Q: What does HSE06 ΔSCF on r²SCAN+rVV10 geometries give for an N atom (in a molecule with no bond to the surface; bonded to 2 C and Si) of intact adsorbed SiH2(NEt2)2 on amorphous SiO2 surface at a coverage of 4.1 OH per nm² (θ = 0.69 nm⁻²) (remark: not checked against measurements; one small patch, and a learned potential made the glass; the surface is metastable, as it has a lower form)?
A: The core-level N 1s binding-energy shift (relative to N bonded to 2 C and Si in gaseous SiH2(NEt2)2) is -0.04 eV.